Crystal  Theory  Remark  Result
nitrogen-doped ZnO with a dopant concentration of 10^15.4 cm⁻³, grown at 600 °C with anion share 1 and a hydrogen partial pressure of 10^0 bar  Ours   (r2SCAN)  hydrogen from H2 or its compound with the anion, whichever gives it the lower chemical potential; an upper limit  log10 of the solubility per cm³ 10.00
GaSe (dopant: Cd, doping density: 10^18/cm³, growth: 900 °C at anion share 0.75)  HSE06 defect and phase energies in mass action  -  log10 of the solubility per cm³ 17.79; supersaturation 0.0841 eV
CuGaSe₂ grown at 950 °C (anion share 1, Cu share 0.75) with Li at a doping level of 10^18.8 cm⁻³  HSE (33% exact exchange) defect energies with mass action  a lower limit  log10 of the solubility per cm³ 21.50
beryllium-doped BP (10^18 cm⁻³) codoped with oxygen (10^16 cm⁻³) and grown at T = 1100 °C with anion share 1  VASP (PBEsol with hybrid band edges)  an upper limit  log10 of the solubility per cm³ 10.00
ZnTe, doped with 10^18.3 cm⁻³ Li, grown at 1000 °C with anion share 0.75 and 10^0 bar of hydrogen, annealed at 450 °C  Ours   (r2SCAN)  -  log10 of the solubility per cm³ 20.65; supersaturation -0.812 eV
cubic-phase BN containing 10^18.8 Be atoms/cm³ after growth at 900 °C with anion share 0  VASP (PBEsol with hybrid band edges)  -  log10 of the solubility per cm³ 13.73; supersaturation 1.20 eV
CuAlS₂ grown at 600 °C (anion share 0.7, Cu share 0.6) with P at a doping level of 10^18.5 cm⁻³  Ours   (r2SCAN)  -  log10 of the solubility per cm³ 12.58; supersaturation 1.03 eV
beryllium-doped GaAs (10^19 cm⁻³) codoped with oxygen (10^17.5 cm⁻³) and grown at T = 875 °C with anion share 0.5  VASP (PBEsol with hybrid band edges)  an upper limit  log10 of the solubility per cm³ 10.00
Cu₂O (dopant: Li, doping density: 10^16/cm³, growth: 1100 °C at anion share 1)  HSE06 defect energies in mass-action equilibrium  a lower limit  log10 of the solubility per cm³ 21.50
GaAs (dopant: Zn, doping density: 10^19.6/cm³, growth: 1000 °C at anion share 0.6)  HSE (33% exact exchange) defect energies in mass action  -  log10 of the solubility per cm³ 20.30; supersaturation -0.379 eV
beryllium-doped GaAs containing 40 mol% AlAs, with a dopant concentration of 10^19.2 cm⁻³, grown at 850 °C and anion share 0.7  VASP (PBEsol)  -  log10 of the solubility per cm³ 20.68; supersaturation -0.677 eV
GaAs with 10% GaP, doped with 10^18.3 cm⁻³ Hg, grown at 800 °C with anion share 0.9  VASP (PBEsol with hybrid band edges)  -  log10 of the solubility per cm³ 18.37; supersaturation -0.0302 eV